Computed values

the gas-phase reaction HCl + Si(OCH3)(OSiH3)3 → CH3OH + SiCl(OSiH3)3, second reactant: a molecular model of a methoxy group; surface modeled: silica by PBE0-D3(BJ)//ωB97X-D3(BJ) (remark: not checked against measurements) => Δ‡H at 298 K (singlet PES, referenced to separated reactants) 62.0 kJ/mol
gas-phase reaction RhCp(C2H4)2 + NH3 → Rh(NH2)(C2H4)2 + CpH by r2SCAN-D4//PBE0-D3(BJ) (remark: not checked against measurements; the saddle lies below the separated products; the barrier from the reactants' complex may be much higher) => one-step enthalpic barrier at 298 K, measured from the isolated reactants 140.2 kJ/mol
ScBr2 + SiH3Br abstraction channel of the gas-phase ScBr3 + SiH3 reaction by CCSD(T)//ωB97X-D3(BJ) (remark: the same calculation in ωB97M-V missed its lab check on activation energies; the saddle lies below the separated products; its basis overbinds saddles with such heavy atoms, so the barrier is probably too low) => doublet TS enthalpy relative to isolated reactants (T = 298 K) -20.4 kJ/mol
the gas-phase protolysis Ni(CH2CHCH2)Cp + N2H4 → Ni(NH2NH)Cp + CH3CHCH2 by PW6B95-D3(BJ)//ωB97X-D3(BJ) (remark: the same calculation in ωB97M-V missed its lab check on activation energies) => Δ‡H at 298 K (singlet PES, referenced to separated reactants) 74.7 kJ/mol